Ti3SiC(001) in Pnma, #62, film 11.8 angstroms in thickness by N12 (remark: doubtful: it includes the strain energy of another functional's geometry) -> surface energy 2.7 J/m²
HfGaAl(100) in P4/nmm, #129, film 5.8 angstroms in thickness by HSE06 (remark: doubtful: it includes the strain energy of another functional's geometry) -> surface energy 1.8 J/m²
Zr3Ir2RhAl3 in P-62m, (10-10) surface, 18.3 Å film by LDA (remark: doubtful: it includes the strain energy of another functional's geometry) -> surface energy 2.3 J/m²
YSc2Cu(110) in Cmcm, #63, film 8.5 angstroms in thickness by PET-OMAD-S (machine-learned potential) -> surface energy 1.3 J/m²
CrB-type strontium monogermanide(001), film 18.6 angstroms in thickness by r²SCAN+SOC -> surface energy 0.6 J/m²
IrIn2(101) in I4/mcm, #140, film 8.5 angstroms in thickness by HSE06 (remark: doubtful: it includes the strain energy of another functional's geometry) -> surface energy 0.9 J/m²
Hf6GaSb2(10-10) in P-62m, #189, film 19.4 angstroms in thickness by optB86b-vdW (remark: doubtful: it includes the strain energy of another functional's geometry) -> surface energy 1.9 J/m²
WRh2(101) in I41/amd, #141, film 7.6 angstroms in thickness by BEEF-vdW (remark: doubtful: it includes the strain energy of another functional's geometry) -> surface energy 3.0 J/m²
CsTlO2(11-20) in R-3m, #166, film 3.5 angstroms in thickness by MACE-MPA-0+D3(BJ) (machine-learned potential) -> surface energy 0.3 J/m²
TaAuAl in P4/nmm, (001) surface, 8.7 Å film by HSE12s (remark: doubtful: it includes the strain energy of another functional's geometry) -> surface energy 1.0 J/m²
PtPd3(11-20) in P-6m2, #187, film 8.2 angstroms in thickness by EAM (force field) -> surface energy 2.0 J/m²
SrPtPoO6(11-20) in P312, #149, film 8.1 angstroms in thickness by r²SCAN+D3(BJ) -> surface energy 1.5 J/m²
CaScPt2Al in I-4m2, (100) surface, 6.2 Å film by PBEsol -> surface energy 1.2 J/m²
Rb4Au2O(010) in C2/m, #12, film 4.3 angstroms in thickness by SevenNet-l3i5 (machine-learned potential) -> surface energy 0.1 J/m²
NbNi2 in Cmcm, (110) surface, 7.7 Å film by WC (remark: doubtful: it includes the strain energy of another functional's geometry) -> surface energy 2.5 J/m²
TmAu2(001) in I4/mmm, #139, film 4.5 angstroms in thickness by r²SCAN -> surface energy 1.0 J/m²